Computed values

(14$\bar{5}$0) Y$_{3}$InO$_{6}$ surface (R$\bar{3}$, #148), top layer O, then YO, from the bulk band edges by HSE => electron affinity 0.7 eV
Cd$_{2}$ZnS$_{3}$ (Imm2, #44), Li atom occupying a Zn lattice site, in the growth that favours it most by r2SCAN with HSE06 band edges => formation energy with Fermi level at valence band top (charge +1) 1.01 eV, formation energy with Fermi level at valence band top (charge 0) 1.21 eV, formation energy with Fermi level at valence band top (charge -1) 1.47 eV